DFT results

- Pd-Cu-Sn compound Pd₄CuSn (space group C2/m, #12): DFT (r2SCAN) density of electronic states g(E) within roughly 0.2 eV on either side of the Fermi level 0.387 states/eV per atom
- Co5Ge3 (space group P63/mcm), (10-11) surface, 5.6 Å film: hybrid DFT (HSE06) density of electronic states g(E) within roughly 0.2 eV on either side of the Fermi level 0.211 states/eV per atom, spin polarisation near the Fermi level 6.34 %, highest spin moment of any atom 1.969 μB
- RhNiP (rhodium nickel phosphide) (space group P6̄2m, #189): hybrid DFT (HSE06) density of electronic states g(E) within roughly 0.2 eV on either side of the Fermi level 0.289 states/eV per atom
- HfTaSe (hafnium tantalum selenide) (space group P4/nmm, #129), freestanding sheet, 1-layer slab: HSE06+D3(BJ) (remark: doubtful) density of electronic states g(E) within roughly 0.2 eV on either side of the Fermi level 0.493 states/eV per atom